titanium disilicide in P3₂12, Zn substituting for Ti, substituted fraction x = 1/9
functional: DFT-PBEsol
remark: doubtful: the average over energy may be far from the value at the Fermi level itself, and can even change the other way
density of electronic states g(E) within roughly 0.4 eV on either side of the Fermi level: 0.395 states/eV per atom

L12 TiCo₃ in Pm3̄m, Ge substituting for Ti, x_Ge = 12.5%
functional: DFT-PBEsol
density of electronic states g(E) within roughly 0.4 eV on either side of the Fermi level: 1.370 states/eV per atom
spin polarisation of the electronic states near the Fermi level: -12.96 %
total magnetic moment per cell: 5.043 μB
max. atomic spin moment m_s: 0.273 μB